1. gaseous PtBr, name: platinum monobromide: PBE0-D3(BJ)//ωB97X-D3(BJ) (remark: not checked against measurements; includes a large, rough spin-orbit shift) ionisation energy (vertical) 9.23 eV, VEA 2.16 eV, EA_adiab 2.16 eV, anion vertical detachment energy 2.16 eV
2. gaseous dmbd, name: 2,3-dimethyl-1,3-butadiene: PBE0-D3(BJ)//ωB97X-D3(BJ) ionisation energy (vertical) 8.52 eV, ionization energy (adiabatic) 8.25 eV
3. gaseous Cu(NMe2), name: (dimethylamido)copper: B2GP-PLYP-D3(BJ)//ωB97X-D3(BJ) (remark: not checked against measurements) ionisation energy (vertical) 7.08 eV, VEA 0.73 eV, EA_adiab 0.80 eV, anion vertical detachment energy 0.91 eV
4. gaseous YFCl2, name: dichlorofluoroyttrium: ωB97M-V//ωB97X-D3(BJ) (remark: not checked against measurements) ionisation energy (vertical) 11.61 eV, ionization energy (adiabatic) 10.51 eV, VEA 1.11 eV, EA_adiab 1.26 eV, anion vertical detachment energy 1.46 eV
5. gaseous SiMe2(OiPr), name: isopropoxodimethylsilicon: PBE0-D3(BJ)//ωB97X-D3(BJ) (remark: not checked against measurements) ionisation energy (vertical) 7.09 eV, ionization energy (adiabatic) 5.87 eV, VEA 0.23 eV, EA_adiab 0.85 eV, anion vertical detachment energy 1.49 eV
6. gaseous NH2OH, name: hydroxylamine: PBE0-D3(BJ)//ωB97X-D3(BJ) ionisation energy (vertical) 10.51 eV, ionization energy (adiabatic) 8.92 eV
7. gaseous InMe(OSiH3), name: methyl(siloxo)indium: CCSD(T)//ωB97X-D3(BJ) (remark: not checked against measurements) ionisation energy (vertical) 7.82 eV, ionization energy (adiabatic) 6.76 eV, VEA 1.68 eV, EA_adiab 2.09 eV, anion vertical detachment energy 2.41 eV
8. gaseous Se(SiMe3)F, name: fluoro(trimethylsilyl)selenium: r²SCAN-D4//ωB97X-D3(BJ) (remark: not checked against measurements) ionisation energy (vertical) 8.59 eV, ionization energy (adiabatic) 8.36 eV, VEA 0.29 eV, AEA (anion rearranges) 2.09 eV, anion VDE (rearranged anion structure) 3.55 eV